Simulation summary

At the r²SCAN+rVV10 shifted to the HSE06 gap level, C16H12N4S2 in P-1 shows a refractive index at long wavelengths of 2.02, an electronic permittivity of 4.06, a refractive index at 589 nm of 2.17, a birefringence at long wavelengths of 0.578, a birefringence at 589 nm of 0.747 and an onset of direct absorption at 1 per μm of 2.84 eV.

At the r²SCAN shifted to the HSE06 gap level, K4Be3O5 in C2/c shows a refractive index at long wavelengths of 1.59, an electronic permittivity of 2.54, a refractive index at 589 nm of 1.61, a birefringence at long wavelengths of 0.007, a birefringence at 589 nm of 0.009 and a Abbe number of 49.

According to r²SCAN+U shifted to the HSE06 gap, cesium cerium molybdenum oxide (CsCeMo2O8) in No. 164 has a refractive index at long wavelengths of 1.72, an electronic permittivity of 2.97, a refractive index at 589 nm of 1.75, a birefringence at long wavelengths of 0.037, a birefringence at 589 nm of 0.039 and a Abbe number of 35.

According to r²SCAN shifted to the HSE06 gap, NaAlP2O7 in P21/c has a refractive index at long wavelengths of 1.59, an electronic permittivity of 2.53, a refractive index at 589 nm of 1.60, a birefringence at long wavelengths of 0.015, a birefringence at 589 nm of 0.015 and a Abbe number of 91.

According to r²SCAN shifted to the HSE06 gap, KLi2PS4 in I-42m has a refractive index at long wavelengths of 2.02, an electronic permittivity of 4.07, a refractive index at 589 nm of 2.08, a birefringence at long wavelengths of 0.023, a birefringence at 589 nm of 0.025 and a Abbe number of 24.

At the r²SCAN shifted to the HSE06 gap level, ScRhZn4 in F-43m shows a refractive index at long wavelengths of 5.02, an electronic permittivity of 25.2, a refractive index at 589 nm of 5.98, an onset of direct absorption at 1 per μm of 0.91 eV, a theoretical onset above band gap of 0.36 eV and an onset of direct absorption at 10 per μm of 1.23 eV.

According to r²SCAN+rVV10 shifted to the HSE06 gap, C30H8F10N4 in No. 2 has a refractive index at long wavelengths of 2.11, an electronic permittivity of 4.44, a refractive index at 589 nm of 2.68, a birefringence at long wavelengths of 0.737, a birefringence at 589 nm of 1.845 and an onset of direct absorption at 1 per μm of 1.81 eV.

At the r²SCAN shifted to the HSE06 gap level, barium yttrium fluoride (BaY3F11) in No. 51 shows a refractive index at long wavelengths of 1.40, an electronic permittivity of 1.95, a refractive index at 589 nm of 1.40, a birefringence at long wavelengths of 0.009, a birefringence at 589 nm of 0.010 and a Abbe number of 87.